DFT results

| formula | space group | theory | compressional wave velocity vp [km/s] | transverse sound velocity [km/s] | Debye temperature TD [K] | measured |
|---|---|---|---|---|---|---|
| Li | Im-3m | BLYP | 5.84 | 2.74 | 296 | longitudinal speed of sound 6030 m/s, transverse speed of sound 2820 m/s (β (bcc, A2)), Debye temperature 344 K (bcc) |